According to r²SCAN+rVV10, the reaction O-Hf(C5H5)(NMe2)2* → O-HfH(C5H5)(NMe2)* + MeN=CH2 (β-hydride elimination; following O-H* + HfCp(NMe2)3 → O-Hf(C5H5)(NMe2)2* + HNMe2; the grafted Hf is bonded to one O of the surface) on α-cristobalite SiO2(101) with 4.9 Q3 silanols (single Si-OH) per nm² (1.63 nm² cell) has a d(Hf–H) at the TS (bond formed) of 1.87 Å, a TS bond length of the C–H bond that is cleaved of 1.91 Å, a TS bond length of the Hf–N bond that is cleaved of 2.92 Å and a lower bound on the imaginary frequency of the transition state of 75 1/cm.